Simulation summary

1. Zr₃IrAl₃ (Cmcm): r²SCAN theoretical E_gap 0.00 eV
2. Ba3W2O9 (R-3c): r2SCAN shifted to the HSE06 gap ordinary refractive index at 589 nm 2.11, refractive index n in the crystallographic c direction at λ = 589 nm 2.00
3. Y6GeSb2Se3 (C2/m): r2SCAN+rVV10 bare conduction-electron plasma energy E_p 3.89 eV, minimum unscreened plasma energy over polarizations 3.76 eV, lowest plasmon energy 1.13 eV, width of the transparent region above the plasmon frequency 0.00 eV, solar absorptance of an opaque sample 62 %, luminous transmittance of a 10 nm thick film 47 %
4. Ti₅NiSb₃ (P6₃/mcm): r²SCAN occupation n_5p per Sb atom 3.7, normalized first moment of the occupied Sb 5p projected density of states about E_F -3.96 eV
5. CoF₂ (Pnma): r2SCAN+U m_h* (∥ b) 12 mₑ
6. AuInP2 (C2/m): r²SCAN P–P nearest-neighbor distance 2.22 Å, shortest Au–P bond length 2.43 Å, shortest In–P bond length 2.85 Å
7. Y4Pt3Au (Pmm2): r²SCAN density of states at the Fermi energy 0.65 per eV per atom
8. CuRhS2 (R3m): r²SCAN single-crystal elastic constant C11 170 GPa, single-crystal elastic constant C12 75.1 GPa, single-crystal elastic constant C13 92.5 GPa, single-crystal elastic constant C33 239 GPa, single-crystal elastic constant C44 42.6 GPa, single-crystal elastic constant C14 -1.0 GPa
9. RbK₃Mg₂Sn₂ (Pm): r²SCAN electron effective mass along b 0.23 mₑ, effective mass m_n* for electrons 3° away from [10−1] 0.57 mₑ, effective mass m_n* for electrons 4° away from [101] 1.1 mₑ
10. C₄H₄CdN₁₀ (Pbcn): r2SCAN+rVV10 occupation n_1s per H atom 0.5, normalized first moment of the occupied H 1s projected density of states about the VBM -8.02 eV
11. LaNiGe₃ (Cmmm): r²SCAN L* value 77, CIE 1976 a* coordinate 0.00, color parameter b* 8, CIELAB chroma C* 8
12. ordered LaGa₀.₈Al₀.₂ (P4/mmm): r²SCAN V_zz(Al) -0.11 ×10²¹ V/m², EFG asymmetry parameter η at the Al site 0.00, unsigned quadrupole coupling constant (QCC) of Al 0.398 MHz, highest Al NQR frequency 0.119 MHz
13. Sc₅RhAu₄ (P4/mmm): r²SCAN L* value 65, CIE 1976 a* coordinate 14, color parameter b* 12, CIELAB chroma C* 18
14. V12MnSi3 (Pmmm): r²SCAN occupation n_3d per V atom 4.0, normalized first moment of the occupied V 3d projected density of states about E_F -1.64 eV, occupation n_3d per Mn atom 5.8, normalized first moment of the occupied Mn 3d projected density of states about E_F -2.22 eV, occupation n_3p per Si atom 3.2, normalized first moment of the occupied Si 3p projected density of states about E_F -3.63 eV
15. Sr4Ag2Mn3O8Se2 (I4/mmm): r²SCAN single-crystal elastic constant C11 176 GPa, single-crystal elastic constant C12 99.8 GPa, single-crystal elastic constant C13 70.7 GPa, single-crystal elastic constant C33 129 GPa, single-crystal elastic constant C44 55.3 GPa, single-crystal elastic constant C66 91.7 GPa
16. KNa₂CrO₄ (I222): r2SCAN+U n-type DOS effective mass 4.1 mₑ, effective density of states at the conduction band edge at 300 K 2.1e+20 cm⁻³, energy of the next same-spin conduction band above the lowest conduction band 0.83 eV, hole mass 14 mₑ, m*_DOS,h 13 mₑ, N_v at 300 K 1.1e+21 cm⁻³